Computed values

## WTiO5 (space group Pmn21), (100)-oriented surface, 5.7 Å slab
r2SCAN results
E_surf: 0.73 J/m2

## A-type scandium(III) oxide, (0001)-oriented surface, 5.5 Å slab
PBE results
E_surf: 0.42 J/m2

## bcc tantalum metal, (001)-oriented surface, 8.2 Å slab
LDA (VWN) results
remark: doubtful: it includes the strain energy of another functional's geometry
E_surf: 2.85 J/m2
observed: Ta (Im-3m): mean surface energy = 2.5 J/m² (at the melting point)

## SnPb2S3 (space group Immm), (001) surface, 12.4 Å film
LDA results
E_surf: 0.47 J/m2

## Ni2MnGa (space group I4/mmm), (100) surface, 5.6 Å film
LDA results
remark: doubtful: it includes the strain energy of another functional's geometry
E_surf: 2.33 J/m2

## wurtzite magnesia, (10-10)-oriented surface, 11.4 Å slab
PET-OMAD-S (machine-learned potential) results
E_surf: 1.40 J/m2
observed: MgO (Fm-3m): mean surface energy = 1 J/m² (298 K, in vacuum or inert gas)

## Cu (copper) (space group Fm-3m), (311)-oriented surface, 9.7 Å slab
PBE results
remark: doubtful: it includes the strain energy of another functional's geometry
E_surf: 1.49 J/m2
observed: Cu (Fm-3m): mean surface energy = 1.67 J/m² (solid-vapour, used for boundary data at 1065 C)

## HfSi2 (hafnium disilicide) (space group Fddd), (100)-oriented surface, 6.3 Å slab
PET-MAD-S 1.6 (machine-learned potential) results
E_surf: 2.05 J/m2

## CaGe2 (calcium digermanide) (space group P-3m1), (11-20)-oriented surface, 18.3 Å slab
PBEsol results
remark: doubtful: it includes the strain energy of another functional's geometry
E_surf: 0.81 J/m2

## Ni2Pt2MoTi (space group Cm), (010)-oriented surface, 6.8 Å slab
r2SCAN results
remark: doubtful: it includes the strain energy of another functional's geometry
E_surf: 2.53 J/m2

## CoLiAs (space group P4/nmm), (100)-oriented surface, 5.6 Å slab
MACE-MPA-0 (machine-learned potential) results
E_surf: 1.09 J/m2

## CaCoNiP2 (space group I-4m2), (100) surface, 7.7 Å film
PW91 results
remark: doubtful: it includes the strain energy of another functional's geometry
E_surf: 1.16 J/m2

## Ta2HfC3 (space group I4/mmm), (001)-oriented surface, 20.2 Å slab
PET-OMat-S (machine-learned potential) results
E_surf: 1.34 J/m2

## WVSi4 (space group Cmmm), (010)-oriented surface, 3.9 Å slab
r2SCAN results
E_surf: 2.41 J/m2

## ZnCd2Te3 (space group P3m1), (11-20)-oriented surface, 4.6 Å slab
PET-MAD-S 1.6+D3(BJ) (machine-learned potential) results
E_surf: 0.34 J/m2

## rock-salt nickel monohydride, (110)-oriented surface, 21.1 Å slab
PET-OMat-S (machine-learned potential) results
E_surf: 1.50 J/m2

## iridarsenite (iridium diarsenide), (010)-oriented surface, 6.1 Å slab
r2SCAN results
E_surf: 1.37 J/m2

## SnAgAu2 (space group P-6m2), (11-20)-oriented surface, 4.2 Å slab
optB88-vdW results
remark: doubtful: it includes the strain energy of another functional's geometry
E_surf: 0.76 J/m2

## ordered Sn0.5Ge0.5Te (space group R3m), (11-20)-oriented surface, 8.6 Å slab
r2SCAN results
remark: doubtful: it includes the strain energy of another functional's geometry
E_surf: 0.19 J/m2

## ordered In0.4Ga0.2Al0.4As (space group R3m), (11-20)-oriented surface, 6.2 Å slab
AM05 results
remark: doubtful: it includes the strain energy of another functional's geometry
E_surf: 0.63 J/m2

## Nb2CN (space group P3m1), (11-20) surface, 9.8 Å film
r2SCAN results
remark: doubtful: it includes the strain energy of another functional's geometry
E_surf: 1.53 J/m2

## wurtzite zinc(II) oxide, (10-10)-oriented surface, 11.2 Å slab
PBE+D4 results
remark: doubtful: it includes the strain energy of another functional's geometry
E_surf: 1.20 J/m2

## FeCoNi (space group Imm2), (010) surface, 3.5 Å film
PET-OMat-S (machine-learned potential) results
E_surf: 2.46 J/m2

## cubic boron monoarsenide, (110)-oriented surface, 10.2 Å slab
PET-OMat-S+D3(BJ) (machine-learned potential) results
E_surf: 1.91 J/m2

## C54 TiGe2 (space group Fddd), (100) surface, 6.2 Å film
PBEsol results
remark: doubtful: it includes the strain energy of another functional's geometry
E_surf: 1.82 J/m2

## ordered WGe0.5Si1.5 (space group Cmmm), (010)-oriented surface, 11.9 Å slab
PBEsol results
E_surf: 2.43 J/m2

## ZnSnN2 (zinc tin nitride) (space group P-6m2), (11-20)-oriented surface, 3.6 Å slab
PBEsol results
E_surf: 1.07 J/m2

## Al4CuRh (space group I422), (100)-oriented surface, 12.0 Å slab
PBE results
remark: doubtful: it includes the strain energy of another functional's geometry
E_surf: 1.52 J/m2

## half-Heusler SnAuLu, (110)-oriented surface, 9.4 Å slab
PET-OMAD-S (machine-learned potential) results
E_surf: 1.23 J/m2

## AgBa2Sb (space group Fm-3m), (110)-oriented surface, 8.7 Å slab
PBE results
remark: doubtful: it includes the strain energy of another functional's geometry
E_surf: 0.41 J/m2

## MgZnO2 (space group P3m1), (11-20) surface, 8.2 Å film
PBE results
E_surf: 1.11 J/m2

## Hf2MgO5 (space group Cmcm), (001)-oriented surface, 5.2 Å slab
r2SCAN results
E_surf: 1.99 J/m2